Computed values

HSE06 predicts that interstitial Pt in α-quartz SiO2 (P3221) (charge -1, spin 1/2, about C1 symmetry, nucleus: O with 2 Si at 1.61 to 1.72 Å, 2.84 Å from the atom with the most spin) (remark: this charge is never the stable one) has a p-orbital spin population in the atom's PAW sphere of 0.036 electrons.

HSE06 predicts that In at the Al position (In_Al) in alpha-alumina (#167) (charge +1, spin 1/2, about C1 symmetry, nucleus: O with 3 Al at 1.86 to 2.06 Å and 1 In at 2.37 Å, with the most spin) has a p-orbital spin population in the atom's PAW sphere of 0.437 electrons.

HSE06 predicts that the C interstitial (C_i) in baddeleyite-type hafnium oxide (charge -1, spin 1/2, about C1 symmetry, nucleus: O with 3 Hf at 2.03 to 2.15 Å, 2.65 Å from the atom with the most spin) (remark: this charge is never the stable one) has a p-orbital spin population in the atom's PAW sphere of 0.028 electrons.